First-principles data

hydroxylated hexagonal La2O3(0001), with 10.0 OH per nm², C atom (bonded to H and 2 C; one of 3 alike) of intact adsorbed pyridine, coverage 0.83 per nm²
functional: r2SCAN ΔSCF on r2SCAN+rVV10 geometries
remark: not checked against measurements; one of several forms of this termination; the surface is metastable, as it has a lower form; a little less sure, as it converged slowly
core-level C 1s binding-energy shift (relative to C bonded to H and 2 C in gaseous pyridine, a mean over 3 such atoms): -0.98 eV
final-state (screening) part of the C 1s shift (relative to C bonded to H and 2 C in gaseous pyridine, a mean over 3 such atoms): -1.11 eV

rupture of the Ga-N linkage in the GaF2(H2O)-NHGa(OH)2(H2O) cluster (a model of GaN) by H2O2 with its O-O bond intact, in water, 3 further explicit waters, etchant at 1 mol/L, a path on which the metal first binds the new group
functional: r2SCAN-D4/SMD//B3LYP-D4
remark: this method missed its lab check; includes the metal's uptake of water; the metal may hold too few waters; forms with a further bridge, which can be much lower, were left out
Gibbs energy of the reactant complex relative to the separated reactants (25 °C): -20.7 kJ/mol
Gibbs energy of the first transition state relative to the separated reactants (2 Ga-O bonds form and H transfer, 25 °C): 14.8 kJ/mol
Gibbs energy of the intermediate relative to the separated reactants (with the bond whole and a new group other than water on the metal, 25 °C): -14.2 kJ/mol
Gibbs energy of the second transition state relative to the separated reactants (Ga-N breaks, 25 °C): 54.0 kJ/mol
Gibbs energy of the product complex relative to the separated reactants (25 °C): -30.8 kJ/mol

amorphous indium gallium zinc oxide (In:Ga:Zn = 5:1:6 in atomic ratio) with interstitial hydrogen, 162-atom sample no. 2
functional: HSE06 + transition-state theory with r2SCAN prefactors
remark: a learned potential made the glass; the activation energy is too high, to judge by measurements
log10 of the diffusivity's Arrhenius prefactor in cm²/s (charge +1, 100 to 400 °C): -2.2

tetragonal O3PbTi (No. 99), Ir substitutional on Ti
functional: r2SCAN with HSE06 band edges
highest stable charge: 2 e

hydroxylated monoclinic HfO2(001), with 7.6 bridging OH per nm², surface Hf atom (bonded to 6 O, and to C of the adsorbate; 1.2 Å below the adsorbate-free surface's top heavy atom) beside intact adsorbed HfCp(NMe2)3, coverage 0.95 per nm²
functional: r2SCAN ΔSCF on r2SCAN+rVV10 geometries
remark: its lab check passed, but had no case like this; partly dissociated, with a bond stretched by over 18%; its calibration, in a metal, may not carry over; at best metastable, as a reacted form is lower; less sure for a transition metal in a compound
core-level Hf 4f7/2 binding energy (from the vacuum level of the adsorbate-free surface, calibrated to one measured line): 21.08 eV

the reaction cyclo[CH(SiCl3)CHCHCHCH]* → cyclo[CH(SiCl2)CHCHCHCH]* + Cl* on Si-terminated HfSi(210) (axes b < c < a)
functional: harmonic transition-state theory on r2SCAN+rVV10//rev-vdW-DF2
remark: the same calculation in rev-vdW-DF2 missed its lab check on barriers
log10 of the forward rate constant in s⁻¹ (200 °C): 7.3
log10 of the forward rate constant in s⁻¹ (300 °C): 8.0
log10 of the forward rate constant in s⁻¹ (400 °C): 8.6
log10 of the backward rate constant in s⁻¹ (300 °C, per site at unit coverages): -9.6
log10 of the reaction probability per collision from the gas (300 °C): -0.1

amorphous In-Zn oxide (In:Zn = 1:5), O atom (neighbours Zn at 1.95 Å (which has 4 O), In at 2.11 Å (6 O), In at 2.14 Å (6 O); 3.74 Å from the defect) at an O vacancy with one H 2.7 Å away (charge -1; as H on metal; the missing O was bonded to 4 Zn; the metals nearest to the vacant site are Zn at 1.6 Å, Zn at 1.7 Å, Zn at 1.7 Å, Zn at 2.8 Å and Zn at 3.1 Å)
functional: HSE06 on r2SCAN geometries
remark: such values missed their lab check; a learned potential made the glass; metals trap two of the electrons, and in HSE06 such forms are almost never as stable as charge +1
quadrupole coupling C_Q of ¹⁷O: -4.48 MHz
field-gradient asymmetry η: 0.69

rutile SnO2, clean (110) surface, ordered monolayer of the phosphonic acid C12H24F3O3P (R-PO(OH)2 → RPO3H* + H*, R = 12,12,12-trifluorododecyl, H* on a surface anion), 3.11 molecules per nm², 2 per cell
functional: rev-vdW-DF2
remark: not checked against measurements; sensitive to the slab's thickness; a proton has passed between the heads, so the equation gives their average form
reaction energy per molecule (from the uncoated surface and the gas, negative if favourable): -4.20 eV
reaction energy per area (from the uncoated surface and the gas, negative if favourable): -13.1 eV/nm²

B2Ti (No. 191), vacancy-assisted Li migration, on Ti's site, paired with a vacancy of Ti
functional: RPBE on r2SCAN geometries
remark: not checked against measurements; may not be converged with the cell's size
solute-vacancy binding energy (positive if they attract): -0.38 eV

CNTi2 (No. 141), diffusion of Ti-site Ge via Ti vacancies, an ordered alloy
functional: r2SCAN
Bader charge of Ge (in the lowest state): 1.69 e
magnetic moment of Ge (in the lowest state): 0 μB
relaxation volume (in the lowest state): -0.5 Å³
shortest Ge-C distance (in the lowest state): 1.98 Å
shortest Ge-N distance (in the lowest state): 2.16 Å

polar orthorhombic (Pca21) Hf0.5Zr0.5O2 with Sn on 6.25% of the cation sites, (001) film at +2% biaxial strain, one quasi-random Hf15Zr15Sn2O64 cell, uniform polarization reversal with oxygen crossing the cation planes, through Pbcm
functional: r2SCAN
remark: not checked against measurements
switching barrier: 183.0 meV per formula unit
energy of the reversed state relative to the start, with the dopants left in place: 0.9 meV per formula unit
spontaneous polarization (half the charge switched along c): 77.1 μC/cm²

bare Pd(111), N atom (in H3N2; bonded to H and N, and to Pd of the surface) of the adsorbed product of the step N2H4 → NHNH2* + H* (N2H4 dissociates at a bond to H), coverage 0.95 per nm²
functional: PBEsol ΔSCF on r2SCAN+rVV10 geometries
remark: the product may have lower forms
core-level N 1s binding energy (from the Fermi level, calibrated to one measured line): 398.17 eV

the reaction SiH4* → SiH3* + H* on Si-terminated NiSi2(111) precovered with 7.8 CO per nm², 1.15 nm² cell
functional: RPBE//rev-vdW-DF2
remark: the layer has a lower arrangement that the search missed; counts from the reactant's rearranged layer; the top may be too high, as its layer is in a higher form than the reactant's; the layer is metastable; only an estimate, as no saddle converged
energy of the transition state relative to the gas-phase reactant: 1.20 eV

a-InGaZnO4 (low density, 5.53 g/cc), O atom (bonded to 1 In, 1 Ga and 1 Zn; 3.44 Å from the defect) at an O vacancy (charge +2; the missing O was bonded to 1 In, 1 Ga and 2 Zn; nearest metals Zn at 1.5 Å, Ga at 2.3 Å, In at 2.4 Å, Ga at 3.2 Å and Zn at 3.3 Å)
functional: r2SCAN
remark: not checked against measurements; a learned potential made the glass; without the cell's charged background, about 0.2 eV higher per unit of positive charge; with the core hole its sign may differ
initial-state O 1s binding-energy shift (relative to its element's mean in the defect-free film): -0.01 eV
initial-state O 1s binding-energy shift (relative to the same atom without the defect): 0.33 eV

amorphous indium zinc oxide with an atomic In:Zn ratio of 2:1, In atom (neighbours O at 2.10, 2.20, 2.25, 2.27 and 2.42 Å; H at 1.80 Å; nearest metal In at 3.02 Å; 1.8 Å from the defect) at interstitial H (charge -1; as H on metal; nearest metals In at 1.8 Å, In at 1.9 Å, Zn at 2.9 Å, In at 3.0 Å and In at 3.2 Å)
functional: r2SCAN ΔSCF
remark: not checked against measurements; a learned potential made the glass; usually not the lowest form at this charge; without the cell's charged background, about 0.2 eV higher per unit of positive charge
core-level In 3d binding-energy shift (relative to its element's mean in the defect-free film): 0.20 eV

amorphous indium gallium oxide with an atomic In:Ga ratio of 1:2, O atom (bonded to 3 Ga at 1.86 to 1.94 Å), defect-free, quenched sample 6
functional: r2SCAN
remark: such values missed their lab check; a learned potential made the glass
quadrupole coupling C_Q of ¹⁷O: 5.93 MHz
field-gradient asymmetry η: 0.28

slab model of the tetragonal ZrO2 (100) surface (P42/nmc, free-standing, 8 cation layers), indexed on a 3.6 × 3.6 × 5.2 Å cell, with 1 NH3 taken up on each face per 37 Å² cell
functional: r2SCAN+rVV10
remark: not checked against measurements; it may have no barrier to the lower form; sensitive to the arrangement of H; only metastable
magnitude of the difference between its faces' vacuum levels: 0.01 eV

BiSbTe3 (No. 10), Pt substitutional on Sb, an ordered alloy, with the pure elements as reservoirs
functional: HSE06
remark: an unsure finite-size correction; a hybrid suits this metal reservoir poorly; not checked against measurements
formation energy with Fermi level in mid gap: 0.03 eV
most stable charge with Fermi level in mid gap: 1 e
formation energy with Fermi level at valence band top (charge +1): -0.29 eV
formation energy with Fermi level at valence band top (charge -1): 0.40 eV

gaseous ZrCl(NMe2), name: chloro(dimethylamido)zirconium
functional: binary-encounter-Bethe (BEB) theory on G0W0 levels//ωB97X-D3(BJ)
remark: not checked against measurements; a ground state's spin is unsure
peak total electron-impact ionization cross section: 18.2 Å²
electron energy at the peak of the ionization cross section: 66 eV

HfSi2 (Cmcm), free-standing 2.43 nm thick (010) film, 16 atomic layers, both faces Si-terminated and cut 2.10 Å above the next Hf layer, 300 K, current along [100]
functional: PBEsol + non-self-consistent spin-orbit coupling on rescaled r2SCAN geometries
remark: not checked against measurements
ballistic conductance per width (Fermi level shifted by -0.2 eV): 13.9 G₀/nm
ballistic conductance per width (Fermi level shifted by -0.1 eV): 13.1 G₀/nm
ballistic conductance per width (Fermi level shifted by +0.1 eV): 11.3 G₀/nm
ballistic conductance per width (Fermi level shifted by +0.2 eV): 12.2 G₀/nm

oxygen vacancy with 2 adjacent Hf replaced by 2 Al near the interface between amorphous HfO2 and amorphous SiO2, 1.2 Å into the amorphous HfO2 from interface 1
functional: r2SCAN
remark: one site in one model; a metastable level in HSE06; the glass itself may hold the carrier; a nearby site is lower; a lower state of another sort isn't counted; includes a wider rearrangement of the stack; the same calculation in HSE06 missed its lab check
transition level above valence band of amorphous HfO2 (-1/-2): 3.97 eV

dissociation of adsorbed MoOF4 into adsorbed MoF4 and O on CO-precovered Mo(110) (10.7 CO per nm²), 1.12 nm² cell
functional: harmonic transition-state theory on r2SCAN+rVV10//rev-vdW-DF2
remark: the same calculation in rev-vdW-DF2 missed its lab check on clean surfaces' barriers; a ligand has nearly left the adsorbed molecule; the barrier may be far too high, as the path may not begin at the reactant's lowest pose; the saddle has no imaginary mode on a rigid slab; may be too fast, as any rise to the separated fragments isn't counted
log10 of the forward rate constant in s⁻¹ (200 °C): 6.2
log10 of the forward rate constant in s⁻¹ (300 °C): 7.3
log10 of the forward rate constant in s⁻¹ (400 °C): 8.1

luzonite AlAs4Ga3 (No. 215), Bi substitutional on Ga, an ordered alloy
functional: r2SCAN with HSE06 band edges
lowest stable charge: 0.00 e

interstitial B at the coincidence interface of C54 TiSi2(001) with N-terminated wurtzite AlN(000-1), one solute atom per 0.79 nm², matched at 4:9 surface cells, rotated by 0.1°, AlN strained by 2.5% and 1.9%, with a the shortest axis and c the longest
functional: r2SCAN
remark: not checked against measurements; an idealized interface, with no sites tried inside the AlN; the fracture surfaces are metastable; may not be fully relaxed; the conductor would break within itself first; includes a transfer of charge that parted faces wouldn't have
free-surface segregation energy from an interstitial site in bulk TiSi2 (negative if bound) (solute on the AlN fracture surface): -3.84 eV